K$_2$CdSiSe$_4$ (I-4), (100) surface plane, 3.8-Å-thick slab
functional: PBE
mean nearest-neighbour distance: 2.593 Å
geometric slab thickness excluding atomic radii: 3.141 Å
shortest interatomic contact: 2.240 Å

ordered Ga$_{0.5}$Al$_{0.5}$N (Cm)
functional: r2SCAN
a: 11.54 Å
b-axis lattice constant: 3.144 Å
length of lattice vector c: 7.453 Å

calcite-type aluminum orthoborate
functional: PBE
calculated max. energy gap near E$_F$: 5.936 eV
calculated HOMO-LUMO gap: 5.936 eV

SiO$_2$ (silica), (100) thin film, ~8 Å thick, outermost O replaced by Se
functional: PBEsol
remark: doubtful
density of electronic states g(E) within roughly 0.2 eV on either side of the Fermi level: 0.105 states/eV per atom

ordered In$_{0.5}$Ga$_{0.25}$Al$_{0.25}$Sb (Cm), (010) surface plane, 6.8-Å-thick slab
functional: PBE
mean nearest-neighbour distance: 2.740 Å
geometric slab thickness excluding atomic radii: 5.205 Å
shortest interatomic contact: 2.673 Å

ordered Mg$_{0.75}$Zn$_{0.25}$O (P-42m), -1% biaxial strain in the (001) plane
functional: HSE06
calculated max. energy gap near E$_F$: 4.292 eV
calculated HOMO-LUMO gap: 4.292 eV

LiNi$_2$Tl (P6$_3$/mmc), Cd on the Li site, site fraction 1/6
functional: PBEsol
ΔE$_{sub}$: 0.38 eV

FeCoB (Fmmm), (110) surface plane, 7.1-Å-thick slab
functional: PBEsol
magnetization M: 1.03 μB/atom